First-principles data

BiNi4Hf4Sb3 (Pmm2, no. 25) was studied in r²SCAN+D3(BJ), where its density of states within about 0.4 eV of the Fermi level equals 0.554 states/eV per atom and its energy relative to the Fmm2 order equals -0.711 meV/atom.
NbZrSe3Te (Pm, no. 6) (-3% biaxial strain in the (001) plane) was studied in MS-PBEl, where its density of states within about 0.4 eV of the Fermi level equals 0.470 states/eV per atom.
ordered Ta0.25Nb0.75CoP (Pm, no. 6) (+6.75% shear strain between [100] and [001]) was studied in MGGAC (remark: doubtful: the average over energy may be far from the value at the Fermi level itself, and can even change the other way), where its density of states within about 0.4 eV of the Fermi level equals 0.667 states/eV per atom.
HfIrSb (P4/nmm) was studied in r²SCAN+SOC (remark: doubtful), where its density of states within about 0.4 eV of the Fermi level equals 0.287 states/eV per atom.
Within r2SCAN, FeBi2O6 (Pnnm) (at 20 GPa) is found to have a density of states within about 0.4 eV of the Fermi level of 0.255 states/eV per atom, a spin polarisation near the Fermi level of 1.96 % and a largest spin moment on one atom of 1.028 μB.
Within r2SCAN, ordered MnRu2Sb0.25As0.75 (Pm-3m, no. 221) (-1.5% uniaxial strain along [001]) is found to have a density of states within about 0.4 eV of the Fermi level of 0.515 states/eV per atom, a spin polarisation near the Fermi level of 88.26 %, a largest spin moment on one atom of 3.720 μB, an energy relative to the unstrained cell of 2.553 meV/atom and a uniaxial stress, positive in tension of -3.910 GPa.
Within SCAN, Ga2B4N5P (P3m1) (remark: doubtful) is found to have a density of states within about 0.4 eV of the Fermi level of 0.211 states/eV per atom.
Pt4NbSe8Te2 (P3m1, no. 156) was studied in LDA, where its density of states within about 0.4 eV of the Fermi level equals 0.355 states/eV per atom.